formula; space group; system; method; valence band maximum below the vacuum level [eV]
Na6PbO5 (100); I4mm, #107; thickness t = 11.7 Å; r2SCAN; 3.71